First-principles data

CdMgS2 (P4/mmm) by r²SCAN => enthalpy of formation -1.2 eV atom⁻¹
Pd4Ni2P3 (Amm2) by r²SCAN => bulk modulus B 159 GPa
BaCoAs2 (Fmm2) by r²SCAN => average Bader charge of Ba 1.28 e, average Bader charge of Co 0.15 e, average Bader charge of As -0.72 e
UMn2Na3S6 (C2/m) by r²SCAN => spin splitting between the valence band edges 0.00 eV, opposite-spin conduction band edge above the CBM 0.34 eV
C2H8I3NSn (Pna21) by r2SCAN+rVV10 => ρ 3.57 g/cm^3
TiMn2O6 (P-31m) by r2SCAN+U => electron effective mass for density of states calculations 4.3 mₑ, effective density of states in the conduction band at 300 K 2.2e+20 cm⁻³, E(next same-spin CB) − E(lowest CB) 0.00 eV, hole effective mass 2.1 mₑ, valence-band density-of-states effective mass 8.5 mₑ, effective density of states for holes at T = 300 K 6.2e+20 cm⁻³
InSrCs2Sb2 (Ibam) by r2SCAN+rVV10 => number of 5p electrons per cesium atom in filled states 6.0, mean energy of the filled cesium 5p states measured from the Fermi level -10.54 eV, number of 5s electrons per indium atom in filled states 1.5, mean energy of the filled indium 5s states measured from the Fermi level -4.96 eV, number of 5p electrons per indium atom in filled states 1.8, number of 5s electrons per antimony atom in filled states 1.7
Al2Ga2Yb (I4/mmm) by r²SCAN => mean Bader atomic volume of ytterbium 17.5 Å3, mean Bader atomic volume of gallium 27.4 Å3, mean Bader atomic volume of aluminum 11.5 Å3
AcInCs2Br6 (P21/c) by r2SCAN+rVV10 => average Bader charge of Cs 0.85 e, average Bader charge of In 0.75 e, average Bader charge of Ac 2.15 e, average Bader charge of Br -0.77 e
Sn2VNb3C2 (P3m1) by r²SCAN => g(EF) 0.52 per eV per atom
UCr2Rb2S6 (C2/m) by HSE06 => computed lowest direct bandgap 1.89 eV
C30H28N2O4S4 (P-1) by r2SCAN+rVV10 => number of 2p electrons per nitrogen atom in filled states 3.0, nitrogen 2p band centre (filled states only, valence band top at zero) -5.25 eV, number of 3p electrons per sulfur atom in filled states 3.7, sulfur 3p band centre (filled states only, valence band top at zero) -4.30 eV
Ga5Au2Ba (Immm) by r²SCAN => average Bader charge of Ba 1.29 e, average Bader charge of Au -1.09 e, average Bader charge of Ga 0.18 e
Co2P (Pnma) by r²SCAN => ρ × λ (worst axis) 90.4 ×10⁻¹⁶ Ω m²
C20H22N2O10S2Zn (C2/m) by r2SCAN+rVV10 => enthalpy of formation -0.4 eV atom⁻¹
MgYCsCl6 (P312) by r²SCAN => Eg (r2SCAN, no SOC) 5.83 eV
Zn8Pd (I4/mmm) by r²SCAN => ρ × λ (worst axis) 11.9 ×10⁻¹⁶ Ω m²
MgYTlCl6 (P-31c) by r2SCAN+rVV10 => NN Mg–Cl separation 2.51 Å, NN Y–Cl separation 2.64 Å, NN Tl–Cl separation 3.16 Å
SnRh4La (F-43m) by r²SCAN => N_5d(EF) of La in states/(eV·La atom) 0.25, N_4f(EF) of La in states/(eV·La atom) 0.071, N_4d(EF) of Rh in states/(eV·Rh atom) 1.04, N_5s(EF) of Sn in states/(eV·Sn atom) 0.15, N_5p(EF) of Sn in states/(eV·Sn atom) 0.15
CuCs2Cl4 (Pnma) by r2SCAN+U+rVV10 => number of 5p electrons per cesium atom in filled states 6.0, cesium 5p band centre (filled states only, valence band top at zero) -6.27 eV, number of 3d electrons per copper atom in filled states 9.3, copper 3d band centre (filled states only, valence band top at zero) -3.35 eV, number of 3p electrons per chlorine atom in filled states 5.7, chlorine 3p band centre (filled states only, valence band top at zero) -1.40 eV
Ag3YP2S8 (C2/c) by r2SCAN with spin–orbit coupling => SOC-induced valence-band spin splitting 0.00 meV, spin-splitting parameter α of the valence band 0.00 eV Å, SOC-induced conduction-band spin splitting 0.00 meV, spin-splitting coefficient α for conduction electrons 0.00 eV Å
AuCa3N (Pnma) by r²SCAN => g(EF) 0.53 per eV per atom
La2GeB2O8 (Pbcn) by r2SCAN shifted to the HSE06 gap => long-wavelength limit of the optical refractive index n∞ 1.84, electronic dielectric constant 3.39, real part of the complex refractive index at 589 nm 1.86, double refraction at long wavelengths 0.043, birefringence at 589 nm 0.046, constringence 57
CrMgSi2O6 (P21/c) by r2SCAN+U => Vzz(Mg) -3.48 ×10²¹ V/m², ηQ(Mg) 0.36, abs(CQ) for Mg 16.7 MHz, highest pure quadrupole resonance frequency of magnesium 4.90 MHz, Vzz(Cr) -6.74 ×10²¹ V/m², ηQ(Cr) 0.10
AlIn2Pt9 (P4/mmm) by r²SCAN => unscreened plasma frequency 4.36 eV, Fermi-surface rms average of vF 3.99 ×10⁵ m/s, electrical resistivity times electron MFP 11.5 ×10⁻¹⁶ Ω m², min. plasma freq. 3.73 eV, ωp,max 4.64 eV, ρλ along the most favorable axis 10.1 ×10⁻¹⁶ Ω m²
CrHgPb2O6 (P-1) by HSE06 => computed bandgap energy 2.8 eV
PtY2B10 (Pbam) by r²SCAN => D(EF) with spin-orbit interaction 0.13 per eV per atom, cohesive energy including spin-orbit coupling 6.36 eV atom⁻¹
ZrCrCuS4 (P2) by r²SCAN => computed bandgap energy 0.8 eV
Nb2Ta2Ti3 (C2/m) by r²SCAN => mean Bader atomic volume of titanium 13.8 Å3, mean Bader atomic volume of tantalum 22.8 Å3, mean Bader atomic volume of niobium 18.7 Å3
SrBa2PoO6 (R-3) by r²SCAN => hole effective mass mh* in the (001) plane 3.7 mₑ, c-axis hole effective mass 3.2 mₑ
CeCm(PO4)2 (I-4m2) by r2SCAN+U => electron band mass 27.00 mₑ
RuCo2Y2 (C2/c) by r²SCAN => mean Bader atomic volume of yttrium 15.7 Å3, mean Bader atomic volume of cobalt 18.0 Å3, mean Bader atomic volume of ruthenium 24.8 Å3